| Compound | Symmetry | Functional | θD from the mean sound velocity [K] | experiment |
|---|---|---|---|---|
| rhombohedral Cu₃TaS₃Te | R3m | DFT (PBEsol) | 263.7 | - |
| InP | P42/mnm | DFT (PBEsol) | 242.1 | InP (zincblende, F-43m): Debye temperature = 321 K (300 K) |
| tetragonal Ti₂Pt | I4/mmm | DFT (PBEsol) | 370.1 | - |
| trigonal MgCdZnSe₃ | P3m1 | DFT (PBEsol) | 220.5 | - |
| tetragonal LaSb₂O₄Br | P4/mmm | vdW-DF-cx | 331.8 | - |
| orthorhombic TiLiB | Cmcm | DFT (PBEsol) | 504.1 | - |
| TaZnGaAl | I-4m2 | HSE06 hybrid DFT | 416.1 | - |
| InAlGa2Sb4 | Amm2 | DFT (PBEsol) | 236.2 | - |
| tetragonal ordered GaP₀.₂₅As₀.₇₅ | I4̄2m | r2SCAN meta-GGA | 371.0 | - |
| tetragonal Ba₂ZnGa | P4/mmm | DFT (PBEsol) | 192.7 | - |
| LaCoPt2Al2 | Cccm | PET-OMat-S (machine-learned potential) | 336.1 | - |
| tetragonal TlGa₂AlAs₄ | I4̄2m | HSE06 hybrid DFT | 300.9 | - |
| GaAl2BAs4 | Pmm2 | PET-OMat-S (machine-learned potential) | 398.3 | - |
| K6B2Sb3As | P1 | SevenNet-l3i5 (machine-learned potential) | 126.9 | - |
| rhombohedral ordered Mg₀.₄Zn₀.₆Se₀.₈Te₀.₂ | R3m | DFT (PBEsol) | 228.1 | - |
| tetragonal Nb₂Pb | I4/mmm | DFT (PBEsol) | 326.2 | - |